Simulation summary

CuAgCdGeS2Te2 (C2); r2SCAN (remark: without LO-TO splitting); highest optical phonon frequency at Γ 317 1/cm
orthorhombic VTi3CN (No. 44); r2SCAN; calculated density 4.896 g/cc; mean nearest-neighbour (NN) spacing 2.023 angstrom; lattice parameter along the a axis 4.060 angstrom; b lattice parameter 4.218 angstrom; c lattice constant 8.737 angstrom; mean bond length between the V site and its 3 nearest neighbours 2.026 angstrom